formula, system, functional, remark, result
the aqueous reaction H2SO4 + Ti(OH)3(OTi(OH)3) → Ti(OH)3(OS(O)2(OH)) + Ti(OH)4, "undissociated molecules at 1 mol/L in pure water, no explicit solvent", LC-ωPBE-D3(BJ)/SMD//B3LYP-D4, checked against only a few measurements, free energy of reaction ΔGr (T = 25 °C) -13.7 kJ/mol
the gas-phase reaction TaI → Ta + I, -, ωB97M-V//PBE0-D3(BJ), spin-orbit coupling is treated only roughly; a ground state's spin is unsure, "DH_298 (bond dissociation enthalpy) 233.1 kJ/mol; ΔrG (298 K, 1 bar) 206 kJ/mol; ΔrG (500 K, 1 bar) 188 kJ/mol; ΔrG (700 K, 1 bar) 169 kJ/mol"
cation-deficient wurtzite Al0.75Sc0.25N with 2.08% of cation sites vacant to compensate O on 6.25% of anion sites, "zero pressure, one Al35Sc12N45O3 SQS, single-domain state", r2SCAN+rVV10, not checked against measurements, elastic stiffness C11 317 GPa; elastic stiffness C12 145 GPa; elastic stiffness C13 121 GPa; elastic stiffness C33 251 GPa; elastic stiffness C44 101 GPa
"initially bare Si0.5Ge0.5(100), with buckled dimers (p(2×2)), after adsorbing 4.9 HF per nm²", 1.23 nm² cell, r2SCAN+rVV10, "a rebuilt layer, which a real surface needn't reach; from a provisional projection; one random arrangement of the alloy", "average ICOHP of the H-Ge bonds for added H coordinated to 1 Ge -6.13 eV; ICOBI bond index of the H–Ge bonds, averaged over added H with Ge coordination number 1 0.93"
gaseous RuI(CO)3⁻, anion of: tricarbonyliodoruthenium, ωB97M-V//ωB97X-D3(BJ), -, spin multiplicity of the ground state 1
Ta_Ti defect 1.0 Å beneath the Si-terminated (111) surface of C54-TiSi2, lattice parameters a < b < c, RPBE on rescaled rev-vdW-DF2 geometries, the same calculation in rev-vdW-DF2 missed its lab check on pure metals; the clean surface is partly reconstructed, "Ta_Ti defect formation energy with chemical potentials from solid Ta and solid Ti 0.41 eV; solute segregation energy (zero at the corresponding site 4.7 Å deep, negative where this site is more stable) 0.17 eV"
"TiO2(101) (anatase, clean surface)", "surface O atom (bonded to 2 Ti, and to Si of the adsorbate; level with the adsorbate-free surface's top heavy atom) beside reacted SiMe3Cl (split into C3H9Si (on O) and Cl (on Ti)), areal coverage of 0.86 per square nanometer", r2SCAN on r2SCAN+rVV10 geometries, other products may be lower, "O Bader charge (ground state) -1.41 e; Bader atomic charge q(O) in the core-hole final state, hole charge counted -0.86 e"
interstitial C at the asymmetric 61.9° grain boundary (1 -5 5)/(-7 -1 1) (Σ17) in fluorite CoSi2, "site ranked 1 of 107 from the most stable by a learned potential, 0.99 solute atoms per nm²", r2SCAN + Landauer transport, this method missed its lab check on pure metals' clean boundaries; may depend on the cell's size; may not be converged, solute contribution to the specific grain boundary resistance -0.62 fΩ m²; specific resistance (resistance × area) 2.34 fΩ m²; R̄ (incident from (1 -5 5) grain) 65.3 %; R̄ (incident from (-7 -1 1) grain) 64.9 %; Landauer conductance per unit area 0.2779 ×10¹⁵ S/m²
the gas-phase dissociation CF3OCF=CF2 → CF2CFO + CF3, parent molecule: perfluoro(methyl vinyl ether), PBE0-D3(BJ)//ωB97X-D3(BJ), not checked against measurements, bond dissociation energy at 0 K 2.15 eV
antiparallel bilayer of PtS2 on H-MoTe2 in AbA CbA stacking, "site order bottom to top, uppercase = anion, coherently strained layers", HSE06-D3(BJ) on r2SCAN+rVV10 geometries, not checked against measurements, "Δφ (electrostatic potential in vacuum, above minus below) -227.0 mV"
tetragonal rutile SnO2, "Fe_Sn defect, charge +1, spin 3/2, about D2h symmetry, nucleus: Sn with 6 O at 2.05 to 2.12 Å, 3.69 Å from the atom with the most spin, mean of 4 alike", PBEsol on HSE06 geometries, the ground state is unsure; the isotropic part lacks core polarization, a_iso(¹¹⁹Sn) 4.22 MHz; anisotropic part (A∥ − a)/2 of the ¹¹⁹Sn hyperfine interaction -0.47 MHz
H at the (11-24)[1-100] symmetric tilt boundary in hexagonal close-packed Ru, "interstitial occupancy, solute areal density of 3.1×10¹⁴ cm⁻²", PBEsol + Landauer transport, the same calculation in r2SCAN missed its lab check on pure metals' clean boundaries; may not be converged, solute contribution to the specific grain boundary resistance -0.032 fΩ m²; specific resistance (resistance × area) 0.709 fΩ m²; mean electron reflection probability 55.4 %; Landauer conductance per unit area 0.7814 ×10¹⁵ S/m²
3-layer stack of BN in Ab Bc Ab stacking, "stacking order: bottom → top, anions: uppercase", optB86b-vdW, not checked against measurements, "lattice parameter fixed to that of the isolated monolayer 2.510 Å; areal binding energy per interlayer interface 24.96 meV/Å²; Δφ (electrostatic potential in vacuum, above minus below) 0.0 mV; out-of-plane polarization P_2D (positive upward) 0.000 pC/m"
low-density a-InGaZnO4 (ρ = 5.53 g/cm³), "O atom (neighbours Ga at 1.87 Å (which has 4 O), Zn at 2.01 Å (4 O), In at 2.14 Å (5 O), In at 2.43 Å (5 O)), quenched, defect-free, sample ID 4, 1 eV broadening applied, energy calibrant: measured ZnO peak", r2SCAN with a full core hole, not checked against measurements; a learned potential made the glass, "O K-edge XAS peak cross-section (1st of 2 peaks) 1.05 Mb; σ_peak (O K-edge, 2nd of 2 peaks) 1.12 Mb"
amorphous HfO2 with 6.7 OH per 100 Å² of surface, "reaction O-H* + Ru(chd)(CO)3 → O-Ru(CO)3(chd·H)* (Ru(chd)(CO)3 = tricarbonyl(1,3-cyclohexadiene)ruthenium), simulation cell cross-section 1.19 nm²", r2SCAN+rVV10, includes a surface proton's move; one patch of a glass that a learned potential made, d(H–C) of the new bond in the product 1.10 Å; d(Ru–O) of the new bond in the product 2.19 Å
an O vacancy in amorphous In2O3, mean over sites, DD-PBE0, a learned potential made the glass; not checked against measurements, "smallest single-jump barrier for the vacancy to move, charge +2 0.61 eV"
Ru(dmbd)(CO)3 adsorbed on Al-terminated RuAl(100) precovered with 4.3 C2H5 per nm², "1.61 nm² cell, dmbd: 2,3-dimethylbutadiene", rev-vdW-DF2, -, maximum Ru–C bond distance in the adsorbate 2.23 Å; longest C-C bond length in the adsorbate 1.50 Å; maximum C–O bond distance in the adsorbate 1.16 Å
gaseous La(OMe), name: methoxolanthanum, binary-encounter-Bethe (BEB) theory on Hartree-Fock orbitals with an ωB97M-V threshold, not checked against measurements; its ionization threshold is unsure; Hartree-Fock's electronic state may differ from DFT's, peak total electron-impact ionisation cross-section 12.2 Å²; electron energy at the ionization cross section maximum 51 eV
an interstitial H2 molecule in amorphous In-Ga-Zn oxide (In:Ga:Zn = 4:2:3), mean over sites beside voids, DD-PBE0 + transition-state theory with r2SCAN prefactors, a learned potential made the glass; not checked against measurements, "decimal logarithm of the per-second rate of the lowest-barrier step from H2 to a metal-bonded H plus a hydroxyl group at 100 °C, charge 0 7.0; decimal logarithm of the per-second rate of the lowest-barrier step from H2 to a metal-bonded H plus a hydroxyl group at 250 °C, charge 0 8.5; decimal logarithm of the per-second rate of the lowest-barrier step from H2 to a metal-bonded H plus a hydroxyl group at 400 °C, charge 0 9.4"
"initially bare Ir(111), after adsorbing 3.9 N per nm²", "reaction 1/2 N2(g) → N(surface), 0.76 nm² cell", r2SCAN+rVV10, this method missed its lab check, "ΔEr averaged over coverage from 0 to this value -0.25 eV; coverage-averaged reaction energy, 1.3 nm⁻² → this coverage -0.18 eV"
cluster of 2 Re atoms on the bare (0001) surface of α-Al2O3, "adsorption only, no surface reaction", rev-vdW-DF2, the same calculation in r2SCAN+rVV10 missed its lab check; the flat form isn't level, energy of the heaped or upright form less the flat-lying form 0.74 eV
gas-phase reaction ZnH(NiPr2) → ZnH2 + iPrN=CMe2, -, r2SCAN-D4//PBE0-D3(BJ), not checked against measurements, "ΔH‡ (298 K), one step 144.9 kJ/mol"
gas-phase dissociation SiMe3(NHMe) → SiMe2(NHMe) + CH3, -, ωB97M-V//ωB97X-D3(BJ), not checked against measurements, bond dissociation energy at 0 K 3.96 eV
Si, "Au_Si-F_i, charge 0, spin 1, about Cs symmetry, nucleus: Si with 4 Si at 2.34 to 2.36 Å, 3.73 Å from the atom with the most spin, mean of 2 alike", DD-PBE0 on HSE06 geometries, the ground state is unsure, net spin within the atom's Voronoi cell 0.040 electrons